Calculated properties

[r²SCAN with HSE06 band edges] tetragonal magnesium silver antimonide (MgAgSb) [I-4c2], magnesium-site lithium, at the chemical potential limit most favorable to the defect: formation energy in the 0 charge state with the Fermi level at the valence band maximum = 0.25 eV, formation energy in the -1 charge state with the Fermi level at the valence band maximum = 0.25 eV
[r²SCAN with HSE06 band edges] monoclinic Cu2HfSe3 [C2/m], selenium-site fluorine, 4i, frac. coords. 0.42 0 0.65, growth conditions minimizing the defect's E_form: formation energy in the +1 charge state with the Fermi level at the valence band maximum = 1.00 eV, formation energy in the 0 charge state with the Fermi level at the valence band maximum = 2.21 eV
[r2SCAN] LiAlSi2O6 [C2/c], (11-1) surface, ending in Li over O: outward shift δz of outer Li atoms with respect to mid-slab = -0.12 Å
[r2SCAN] tetragonal Y2SiSe [I4_1/amd], (101)-oriented surface, YSe termination above YSi: outward shift δz of outer Y atoms with respect to mid-slab = -0.20 Å, outward shift δz of outer Se atoms with respect to mid-slab = 0.10 Å
[r²SCAN+rVV10 with HSE06 band edges] rhombohedral GST-124 (GeSb2Te4) [R3m], germanium on the antimony site, crystallographic site 3a located at 0, 0, 0.57 (remark: Its formation energy is below zero at every Fermi level, so either the crystal takes up this defect in bulk, or a competing phase that would limit it isn't listed): (0/-) thermodynamic transition level above the valence band edge = 0.00 eV, (0/-) thermodynamic transition level below the conduction band edge = 0.40 eV
[r2SCAN] Y3BiO7 [P-1], (102) surface, ending in 3 O over 3 O and O: occupied surface-state level above the bulk VBM = 0.45 eV, empty surface state depth below EC = 0.19 eV, direction-averaged surface stress (tensile positive) = 2.3 N/m
[r2SCAN] epsilon-Cu3Sn [Pmmn], dilute solid solution of yttrium (remark: it replaces Sn): ΔH_soln (at solute saturation) = 1.70 eV, solute relaxation volume = 8.3 Å³ per solute atom
[r2SCAN] orthorhombic Cu2CdGeSe2S2 [Fmm2], (010)-oriented surface, a half-occupied layer of Cu termination above Se, from the bulk band edges: ionization potential (IP) = 5.3 eV
[r2SCAN] GeSi7 [P-43m], (111) surface, ending in 4 Si over GeSi3, from the bulk band edges: ionization potential (IP) = 5.0 eV
[r2SCAN] triclinic Ba3Ge2B6O16 [P-1], neutral boron-site vacancy, B-rich chemical potentials, position 2i, (x, y, z) = (0.46, 0.3, 0.97): formation energy before geometry optimization = 10.83 eV, net moment change = 1 μ_B
[HSE06] high-temperature germanium(IV) selenide, selenium-site nitrogen, crystallographic site 4e, x/a = 0.43, y/b = 0.17, z/c = 0.4 (remark: further charges may be stable): (+/-) thermodynamic transition level above the valence band edge = 0.83 eV, (+/-) thermodynamic transition level below the conduction band edge = 1.68 eV
[r²SCAN with HSE06 band edges] monoclinic ordered Sc0.125Al0.875N [Cm], scandium-site chromium: (3+/2+) thermodynamic transition level above the valence band edge = 0.46 eV, (3+/2+) thermodynamic transition level below the conduction band edge = 4.89 eV, (2+/+) thermodynamic transition level above the valence band edge = 0.92 eV, (2+/+) thermodynamic transition level below the conduction band edge = 4.42 eV, (+/0) thermodynamic transition level above the valence band edge = 3.19 eV, (+/0) thermodynamic transition level below the conduction band edge = 2.16 eV
[r2SCAN] cubic BaSrHfSnO6 [F-43m], (110)-oriented surface, a half-occupied layer of O termination above BaSrHfSnO2: occupied surface-state level above the bulk VBM = 0.45 eV, empty surface state depth below EC = 1.41 eV, direction-averaged surface stress (tensile positive) = 0.9 N/m
[r2SCAN] CuGaxB1−xS2 (x = 0.375) [I-42d], random solid solution: mean atomic volume = 16 Å3/atom
[r²SCAN with HSE06 band edges] monoclinic ordered ZnSnAs0.5P1.5 [C2], zinc-site lithium: (0/-) thermodynamic transition level above the valence band edge = 0.02 eV, (0/-) thermodynamic transition level below the conduction band edge = 1.37 eV
[r²SCAN with HSE06 band edges] tetragonal BaSr2F6 [I4/mmm], barium-site vacancy, at the chemical potential limit most favorable to the defect (remark: further charges may be stable): formation energy in the -1 charge state with the Fermi level at the valence band maximum = 4.43 eV, formation energy in the -2 charge state with the Fermi level at the valence band maximum = 7.63 eV
[r2SCAN] monoclinic TaNbO5 [P2_1/c], (001)-oriented surface, 2 O termination above Nb, from the bulk band edges: ionization potential (IP) = 8.8 eV
[r²SCAN with HSE06 band edges] α-silver gallate [R-3m], oxygen-site carbon (remark: further charges may be stable): (0/-) thermodynamic transition level above the valence band edge = 1.65 eV, (0/-) thermodynamic transition level below the conduction band edge = 0.37 eV
[r2SCAN] GaxMo1−xAs (x = 0.633) [F-43m], random solid solution (remark: The cell didn't keep the structure that is given, since its atoms moved up to 1.0 Å from their sites, so its values are those of a distorted form): heat of formation = -0.1 eV atom⁻¹
[r²SCAN+rVV10 with HSE06 band edges] monoclinic Ag2HgSnTe2S2 [C2], tellurium-site nitrogen, at the chemical potential limit most favorable to the defect: formation energy with the Fermi level at midgap = 3.62 eV
[r²SCAN+rVV10] rhombohedral LaHBrF [R-3m]: energy cost of exfoliation per unit area (ΔE_exf) = 13.2 meV/Å^2, exfoliation energy per atom = 23 meV/atom, IE (monolayer) = 7.89 eV, monolayer electron affinity = 3.51 eV
[r2SCAN] CsCl-type LiHg [Pm-3m], (100) surface, ending in half a plane of Li over Hg: direction-averaged surface stress (tensile positive) = 0.3 N/m
[r²SCAN+U] Fe5O8 [C2/m]: calculated band gap = 0.4 eV
[r²SCAN with HSE06 band edges] Pa3Rh3Sb4 [I-43d], interstitial H, in the growth that favours it most: formation energy in the +1 charge state with the Fermi level at the valence band maximum = 0.67 eV, formation energy in the 0 charge state with the Fermi level at the valence band maximum = 1.29 eV, formation energy in the -1 charge state with the Fermi level at the valence band maximum = 2.46 eV